## C11b Zr2Pd(100) surface, 6.6 Å film
r2SCAN results
density of states N(E) averaged over approximately EF ± 0.2 eV: 0.827 states/eV per atom

## TiIrSi2 in P21/m, (001) surface, 12.0 Å film
r2SCAN+rVV10 results
density of states N(E) averaged over approximately EF ± 0.2 eV: 0.507 states/eV per atom

## monoclinic PtNiGeSi(010) surface in P2_1/m, 3.5 Å film
PBE results
density of states N(E) averaged over approximately EF ± 0.2 eV: 0.485 states/eV per atom

## δ1-MoN(11-20) surface, 5.7 Å film
PBEsol results
density of states N(E) averaged over approximately EF ± 0.2 eV: 0.518 states/eV per atom

## rhombohedral In2PSb(11-20) surface in R-3m, 8.0 Å film
PBE results
density of states N(E) averaged over approximately EF ± 0.2 eV: 0.421 states/eV per atom

## NbN, film with its surfaces parallel to the (10-10) planes, about 8 Å thick, with Ta for the outermost Nb
LDA results
density of states N(E) averaged over approximately EF ± 0.2 eV: 0.490 states/eV per atom

## tetragonal Cu2Sb(100) surface in P4/nmm, 10.1 Å film
r2SCAN results
density of states N(E) averaged over approximately EF ± 0.2 eV: 0.285 states/eV per atom

## trigonal CoNiAsI in P3m1, nanosheet, 4 layers
rev-vdW-DF2 results
density of states N(E) averaged over approximately EF ± 0.2 eV: 0.883 states/eV per atom

## hexagonal LiAg(10-10) surface in P6_3/mmc, 5.1 Å film
PBE results
density of states N(E) averaged over approximately EF ± 0.2 eV: 0.333 states/eV per atom

## orthorhombic Cu2GeSe3(010) surface, 5.9 Å film
PBE results
remark: doubtful
density of states N(E) averaged over approximately EF ± 0.2 eV: 0.244 states/eV per atom

## rhombohedral VTaC2(10-10) surface in R-3m, 4.4 Å film
rev-vdW-DF2 results
density of states N(E) averaged over approximately EF ± 0.2 eV: 0.738 states/eV per atom

## hexagonal CoCu(11-20) surface in P-6m2, 8.6 Å film
PBE results
density of states N(E) averaged over approximately EF ± 0.2 eV: 0.997 states/eV per atom
spin polarization P close to the Fermi level: -68.05 %
maximum local spin moment: 1.789 Bohr magnetons

## hexagonal TaSe2 in P6_3/mmc
LDA results
density of states N(E) averaged over approximately EF ± 0.2 eV: 0.823 states/eV per atom

## hcp Cd
r2SCAN+rVV10 results
remark: doubtful
density of states N(E) averaged over approximately EF ± 0.2 eV: 0.247 states/eV per atom
mean Fermi speed: 13.26 10⁵ m/s

## CuSnO2 in P4mm, sheet, 1 layer
PBE+U results
remark: doubtful
density of states N(E) averaged over approximately EF ± 0.2 eV: 0.302 states/eV per atom

## tetragonal MoGeSi in I4mm
LDA results
density of states N(E) averaged over approximately EF ± 0.2 eV: 0.123 states/eV per atom
GH: 164.9 GPa
polycrystalline Young's modulus (Hill): 390.0 GPa
elastic tensor component C11: 376.3 GPa
elastic tensor component C12: 127.9 GPa
elastic tensor component C13: 99.11 GPa